First-principles data

Formula; System; Method; Remark; Segregation energy E_seg (zero: solute substituting in bulk NiAl, negative: bound) [eV]
Cl replacing Al at the Σ9 (221) symmetric tilt boundary about [1-10] in CsCl-type NiAl; substituting on the most open Al site, one solute atom per 0.74 nm²; r2SCAN meta-GGA; not checked against measurements; -1.73